Computed values

[DFT (r2SCAN)] CsSc8Ge2S8 (P2/m): formation energy = -1.9 eV per atom
[r2SCAN+rVV10] NaH2S3 (P1): formation energy = -0.4 eV per atom
[DFT (r2SCAN)] Cu1 La1 O1 S1 (#129): formation energy = -2.3 eV per atom
[DFT (r2SCAN)] Ge1 O6 Pa2 (#8): formation energy = -3.2 eV per atom
[DFT (r2SCAN)] Ta5As4 (I4/m): formation energy = -0.6 eV per atom
[r2SCAN+U] Bi11 O42 Te4 W4 Y1 (#1): formation energy = -1.7 eV per atom
[DFT (r2SCAN)] PdCd (P4/mmm): formation energy = -0.5 eV per atom
[DFT (r2SCAN)] B1 N1 Pd1 Sr1 (#129): formation energy = -1.0 eV per atom
[r2SCAN+U] Na2 Ni1 O3 (#70): formation energy = -1.3 eV per atom
[DFT (r2SCAN)] Al4 N3 Sc6 (#63): formation energy = -1.2 eV per atom
[DFT (r2SCAN)] Eu1 Hf6 O16 W1 (#1): formation energy = -3.5 eV per atom
[r2SCAN+rVV10] O4 Po1 Te1 (#29): formation energy = -1.1 eV per atom